r2SCAN+D3(BJ)-ATM run on C1 Cs1 F1 O3 Sr1 (P6̄m2, No. 187), (112̄0) plane strained biaxially by -0.75% (remark: without LO-TO splitting) finished: highest Γ-point phonon frequency = 1456 cm⁻¹
DFT-PBEsol run on CuAgZnSiS4 (I-4) finished: E_form = -0.53 eV atom⁻¹